Calculated properties

* monoclinic CaO5Te2 [P2_1/c, no. 14]: DFT-r2SCAN electronic permittivity 3.54
* cubic ZnCr2O4 (zinc chromite) [Fd-3m, no. 227], at the r2SCAN+U geometry: r2SCAN+U with independent particles and G0W0's gap electronic permittivity 4.49